When a system of two uncharged Zr atoms in free space (most stable electronic state found within the spin-unrestricted approach) is calculated with scalar-relativistic PBE0 (remark: unlike r2SCAN's), the 2M_S at R = 0.3 Å is 2, the 2M_S at R = 1.3 Å is 2, the 2M_S at R = 1.4 Å is 2, the 2M_S at R = 1.5 Å is 2, the 2M_S at R = 1.6 Å is 2 and the 2M_S at R = 1.8 Å is 2.